CaPbBi₂As₂O₁₂ (#5) / SCAN (remark: doubtful: it includes the strain energy of another functional's geometry) / enthalpy of mixing ΔH_mix from the P312 end members CaBiAsO₆ and PbBiAsO₆: 4.906 meV per atom